Computed values

amorphous In-Zn oxide (In:Zn = 1:1), Zn atom (bonded to 4 O; 3.81 Å from the defect) at an O vacancy (charge +2; the missing O was bonded to 4 In; nearest metals In at 2.6 Å, In at 2.7 Å, In at 2.7 Å, In at 2.8 Å and Zn at 3.4 Å); r2SCAN (remark: not checked against measurements; a learned potential made the glass; includes a lasting rearrangement of the glass; without the cell's charged background, about 0.2 eV higher per unit of positive charge; with the core hole its sign may differ); initial-state ΔBE(Zn 1s) vs. the Zn mean in the defect-free film: 0.06 eV; initial-state ΔBE(Zn 1s) vs. the same atom without the defect: -0.01 eV
amorphous In-Zn mixed oxide with a molar In-to-Zn ratio of 1:3, Zn atom (bonded to 4 O; 3.46 Å from the defect) at interstitial H (charge -1; as H on metal; nearest metals Zn at 1.6 Å, Zn at 1.7 Å, Zn at 2.7 Å, In at 2.9 Å and Zn at 3.2 Å); r2SCAN (remark: not checked against measurements; a learned potential made the glass; usually not the lowest form at this charge; includes a lasting rearrangement of the glass; without the cell's charged background, about 0.2 eV higher per unit of positive charge; with the core hole its sign may differ); initial-state ΔBE(Zn 1s) vs. the Zn mean in the defect-free film: -0.18 eV; initial-state ΔBE(Zn 1s) vs. the same atom without the defect: -0.10 eV
amorphous oxide with a metal composition of In:Ga:Zn = 2:3:1, Zn atom (bonded to 4 O; 3.70 Å from the defect) at interstitial H (charge -1; as H on metal; nearest metals In at 1.8 Å, Zn at 1.9 Å, Ga at 2.3 Å, In at 2.6 Å and In at 3.5 Å); r2SCAN (remark: not checked against measurements; a learned potential made the glass; usually not the lowest form at this charge; includes a lasting rearrangement of the glass; without the cell's charged background, about 0.2 eV higher per unit of positive charge; with the core hole its sign may differ); initial-state ΔBE(Zn 1s) vs. the Zn mean in the defect-free film: -0.01 eV; initial-state ΔBE(Zn 1s) vs. the same atom without the defect: -0.27 eV
amorphous In-Zn mixed oxide with a molar In-to-Zn ratio of 1:2, Zn atom (bonded to 3 O; to 4 O without the defect; 3.92 Å from the defect) at an O vacancy holding one H (charge -1; as H on metal; the missing O was bonded to 3 Zn; nearest metals Zn at 1.7 Å, Zn at 1.7 Å, Zn at 2.8 Å, Zn at 3.1 Å and In at 3.1 Å); r2SCAN (remark: not checked against measurements; a learned potential made the glass; it may ionize in a larger cell; metals trap two of the electrons, and in HSE06 such forms are almost never as stable as charge +1; includes a lasting rearrangement of the glass; without the cell's charged background, about 0.2 eV higher per unit of positive charge; with the core hole its sign may differ); initial-state ΔBE(Zn 1s) vs. the Zn mean in the defect-free film: 0.58 eV; initial-state ΔBE(Zn 1s) vs. the same atom without the defect: 0.28 eV
amorphous In-Zn mixed oxide with a molar In-to-Zn ratio of 1:5, Zn atom (bonded to 4 O; 3.93 Å from the defect) at an O vacancy holding two H (charge +2; as one H on metal and a hydroxyl; the missing O was bonded to 2 In and 2 Zn; nearest metals Zn at 1.9 Å, Zn at 1.9 Å, In at 2.6 Å, In at 2.9 Å and Zn at 3.3 Å); r2SCAN (remark: not checked against measurements; a learned potential made the glass; without the cell's charged background, about 0.2 eV higher per unit of positive charge; with the core hole its sign may differ); initial-state ΔBE(Zn 1s) vs. the Zn mean in the defect-free film: 0.02 eV; initial-state ΔBE(Zn 1s) vs. the same atom without the defect: -0.10 eV
amorphous oxide with a metal composition of In:Ga:Zn = 1:3:2, Zn atom (neighbours O at 1.91, 2.01 and 2.05 Å; H at 1.64 Å; nearest metal Ga at 3.00 Å; 1.64 Å from the defect) at an O vacancy with one H 2.1 Å away (charge -1; as H on metal; the missing O was bonded to 1 In, 1 Ga and 1 Zn; the metals nearest to the vacant site are Zn at 1.5 Å, Ga at 1.6 Å, In at 2.4 Å, Ga at 3.1 Å and Zn at 3.3 Å); r2SCAN (remark: not checked against measurements; a learned potential made the glass; the structure isn't a minimum in HSE06; metals trap two of the electrons, and in HSE06 such forms are almost never as stable as charge +1; without the cell's charged background, about 0.2 eV higher per unit of positive charge; with the core hole its sign may differ); initial-state ΔBE(Zn 1s) vs. the Zn mean in the defect-free film: 0.09 eV; initial-state ΔBE(Zn 1s) vs. the same atom without the defect: 0.20 eV
amorphous Ga-Zn mixed oxide with a molar Ga-to-Zn ratio of 1:5, Zn atom (bonded to 4 O; 2.41 Å from the defect) at interstitial H (charge +1; as a hydroxyl; nearest metals Zn at 2.3 Å, Zn at 2.3 Å, Zn at 2.4 Å, Zn at 2.6 Å and Zn at 2.9 Å); r2SCAN (remark: not checked against measurements; a learned potential made the glass; without the cell's charged background, about 0.2 eV higher per unit of positive charge; with the core hole its sign may differ); initial-state ΔBE(Zn 1s) vs. the Zn mean in the defect-free film: -0.05 eV; initial-state ΔBE(Zn 1s) vs. the same atom without the defect: 0.27 eV
amorphous Ga-Zn oxide (Ga:Zn = 1:2), Zn atom (bonded to 3 O and 1 H; to 4 O without the defect; 1.82 Å from the defect) at an O vacancy holding one H (charge +1; as H on metal; the missing O was bonded to 2 Ga and 1 Zn; nearest metals Zn at 1.9 Å, Ga at 2.0 Å, Ga at 2.4 Å, Zn at 3.2 Å and Ga at 3.3 Å); r2SCAN (remark: not checked against measurements; a learned potential made the glass; without the cell's charged background, about 0.2 eV higher per unit of positive charge; with the core hole its sign may differ); initial-state ΔBE(Zn 1s) vs. the Zn mean in the defect-free film: 0.95 eV; initial-state ΔBE(Zn 1s) vs. the same atom without the defect: 0.60 eV
amorphous In-Ga-Zn oxide (In:Ga:Zn = 3:1:1), Zn atom (bonded to 4 O; to 5 O without the defect; 3.49 Å from the defect) at interstitial H (charge +1; as a hydroxyl; nearest metals In at 2.4 Å, Zn at 2.5 Å, Zn at 2.6 Å, In at 2.6 Å and In at 2.6 Å); r2SCAN (remark: not checked against measurements; a learned potential made the glass; without the cell's charged background, about 0.2 eV higher per unit of positive charge; with the core hole its sign may differ); initial-state ΔBE(Zn 1s) vs. the Zn mean in the defect-free film: -0.11 eV; initial-state ΔBE(Zn 1s) vs. the same atom without the defect: 0.38 eV
amorphous oxide with a metal composition of In:Ga:Zn = 2:1:3, Zn atom (bonded to 4 O; 3.64 Å from the defect) at an O vacancy (charge 0; the missing O was bonded to 1 Ga and 3 Zn; nearest metals Ga at 1.6 Å, Zn at 1.7 Å, Zn at 1.9 Å, Zn at 2.4 Å and Zn at 3.4 Å); r2SCAN (remark: not checked against measurements; a learned potential made the glass; with the core hole its sign may differ); initial-state ΔBE(Zn 1s) vs. the Zn mean in the defect-free film: 0.29 eV; initial-state ΔBE(Zn 1s) vs. the same atom without the defect: 0.03 eV
amorphous Ga-Zn mixed oxide with a molar Ga-to-Zn ratio of 1:1, Zn atom (bonded to 4 O; 3.96 Å from the defect) at an O vacancy (charge 0; the missing O was bonded to 2 Ga and 2 Zn; nearest metals Ga at 1.2 Å, Ga at 1.6 Å, Zn at 2.4 Å, Zn at 2.4 Å and Zn at 3.4 Å); r2SCAN (remark: not checked against measurements; a learned potential made the glass; with the core hole its sign may differ); initial-state ΔBE(Zn 1s) vs. the Zn mean in the defect-free film: 0.34 eV; initial-state ΔBE(Zn 1s) vs. the same atom without the defect: 0.66 eV
amorphous oxide with a metal composition of In:Ga:Zn = 1:1:2, Zn atom (bonded to 4 O; to 5 O without the defect; 2.61 Å from the defect) at interstitial H (charge -1; as a hydroxyl; nearest metals Zn at 2.5 Å, Zn at 2.6 Å, Zn at 2.6 Å, Zn at 2.6 Å and In at 2.7 Å); r2SCAN (remark: not checked against measurements; a learned potential made the glass; it may ionize in a larger cell; metals trap two of the electrons, and in HSE06 such forms are almost never as stable as charge +1; includes a lasting rearrangement of the glass; without the cell's charged background, about 0.2 eV higher per unit of positive charge; with the core hole its sign may differ); initial-state ΔBE(Zn 1s) vs. the Zn mean in the defect-free film: 0.02 eV; initial-state ΔBE(Zn 1s) vs. the same atom without the defect: 0.10 eV
amorphous In-Ga-Zn oxide (In:Ga:Zn = 5:1:6), Zn atom (bonded to 4 O; 3.22 Å from the defect) at an O vacancy (charge 0; the missing O was bonded to 4 Zn; nearest metals Zn at 1.5 Å, Zn at 1.6 Å, Zn at 1.7 Å, Zn at 2.9 Å and Zn at 3.2 Å); r2SCAN (remark: not checked against measurements; a learned potential made the glass; with the core hole its sign may differ); initial-state ΔBE(Zn 1s) vs. the Zn mean in the defect-free film: 0.16 eV; initial-state ΔBE(Zn 1s) vs. the same atom without the defect: 0.33 eV
amorphous oxide with a metal composition of In:Ga:Zn = 1:3:6, Zn atom (bonded to 4 O; 3.55 Å from the defect) at an O vacancy (charge 0; the missing O was bonded to 2 Ga and 2 Zn; nearest metals Ga at 1.5 Å, Zn at 1.6 Å, Zn at 2.3 Å, Ga at 2.7 Å and Ga at 3.5 Å); r2SCAN (remark: not checked against measurements; a learned potential made the glass; with the core hole its sign may differ); initial-state ΔBE(Zn 1s) vs. the Zn mean in the defect-free film: 0.33 eV; initial-state ΔBE(Zn 1s) vs. the same atom without the defect: -0.02 eV
amorphous oxide with a metal composition of In:Ga:Zn = 1:2:1, Zn atom (neighbours O at 1.96, 2.03, 2.09 and 2.17 Å; nearest metal Ga at 2.93 Å), no defects, quench #5; r2SCAN (remark: not checked against measurements; a learned potential made the glass); initial-state ΔBE(Zn 1s) vs. the Zn mean in the defect-free film: 0.60 eV
amorphous Ga-Zn mixed oxide with a molar Ga-to-Zn ratio of 2:1, Zn atom (with a share of the trapped electrons; neighbours O at 1.91 and 1.96 Å; nearest metal Ga at 2.32 Å; 1.83 Å from the defect) at an O vacancy holding one H (charge -1; as H on metal; the missing O was bonded to 2 Ga and 1 Zn; nearest metals Ga at 1.4 Å, Zn at 1.8 Å, Ga at 2.2 Å, Ga at 3.1 Å and Ga at 3.2 Å); r2SCAN (remark: not checked against measurements; a learned potential made the glass; metals trap two of the electrons; without the cell's charged background, about 0.2 eV higher per unit of positive charge; with the core hole its sign may differ); initial-state ΔBE(Zn 1s) vs. the Zn mean in the defect-free film: 1.00 eV; initial-state ΔBE(Zn 1s) vs. the same atom without the defect: 0.70 eV
amorphous In-Ga-Zn oxide (In:Ga:Zn = 1:4:1), Zn atom (bonded to 4 O; 2.74 Å from the defect) at interstitial H (charge -1; as H on metal; nearest metals Ga at 1.6 Å, Zn at 2.7 Å, Ga at 3.1 Å, Ga at 3.2 Å and Zn at 3.3 Å); r2SCAN (remark: not checked against measurements; a learned potential made the glass; usually not the lowest form at this charge; without the cell's charged background, about 0.2 eV higher per unit of positive charge; with the core hole its sign may differ); initial-state ΔBE(Zn 1s) vs. the Zn mean in the defect-free film: -0.04 eV; initial-state ΔBE(Zn 1s) vs. the same atom without the defect: 0.02 eV
amorphous InGaZnO4 with a low mass density of 5.24 g cm⁻³, Zn atom (bonded to 4 O; 3.55 Å from the defect) at an O vacancy with one H 2.6 Å away (charge -1; as H on metal; the missing O was bonded to 2 In and 2 Zn; the metals nearest to the vacant site are In at 1.6 Å, In at 2.0 Å, Zn at 2.2 Å, Zn at 2.3 Å and Ga at 3.4 Å); r2SCAN (remark: not checked against measurements; a learned potential made the glass; metals trap two of the electrons, and in HSE06 such forms are almost never as stable as charge +1; without the cell's charged background, about 0.2 eV higher per unit of positive charge; with the core hole its sign may differ); initial-state ΔBE(Zn 1s) vs. the Zn mean in the defect-free film: 0.53 eV; initial-state ΔBE(Zn 1s) vs. the same atom without the defect: 0.10 eV